{"compound": "Sc2O2ClBr", "space_group": "Pmm2", "method": "DFT-LDA", "remark": "doubtful: it includes the strain energy of another functional's geometry", "E_form [eV/atom]": -3.21}
{"compound": "CaZn7O8", "space_group": "P3m1", "method": "WC", "E_form [eV/atom]": -1.70}
{"compound": "Sr4Ni3PdIn4", "space_group": "Pm", "method": "GGA-PBEsol", "E_form [eV/atom]": -0.35}
{"compound": "MgZr3", "space_group": "R-3m", "method": "r²SCAN", "E_form [eV/atom]": 0.05}
{"compound": "Zn2WO4", "space_group": "C2/c", "method": "r²SCAN", "E_form [eV/atom]": -1.76}
{"compound": "Ag7Sn3", "space_group": "C2/m", "method": "HSE", "E_form [eV/atom]": 0.02}
{"compound": "Ta4Ir5", "space_group": "I4/mmm", "method": "r2SCAN+SOC", "remark": "doubtful: it includes the strain energy of another functional's geometry", "E_form [eV/atom]": -0.64}
{"compound": "SnZnSe2", "space_group": "P6_3mc", "method": "DFT-LDA", "remark": "doubtful: it includes the strain energy of another functional's geometry", "E_form [eV/atom]": -0.38}
{"compound": "SrRh2Sn2", "space_group": "P4/nmm", "method": "r2SCAN+SOC", "remark": "doubtful: it includes the strain energy of another functional's geometry", "E_form [eV/atom]": -0.68}
{"compound": "GeSb2SeTe3", "space_group": "Pm", "system": "2D sheet, layer number N = 1", "method": "r2SCAN+rVV10", "E_form [eV/atom]": -0.08}
{"compound": "YZn2Ge2", "space_group": "Cmcm", "method": "rev-vdW-DF2", "remark": "doubtful: it includes the strain energy of another functional's geometry", "E_form [eV/atom]": -0.40}
{"compound": "BaPt2Al2", "space_group": "P4/nmm", "method": "PBEsol+SOC", "remark": "doubtful: it includes the strain energy of another functional's geometry", "E_form [eV/atom]": -0.84}